TlSnSbO6 in P-421m by r²SCAN+rVV10 → incompressibility 189 GPa